DFT results

## a 6-atom Sn cluster on Si(100)-(2×1), with one H on each dimer atom, lowest form found, unreacted with the surface
GGA-PBEsol results
remark: the same calculation in r2SCAN+rVV10 missed its lab check; includes a change of depth between the clusters; rests on an intact structure that is metastable against reacting with the surface
energy to split into supported clusters of 4 and 2 atoms: 2.79 eV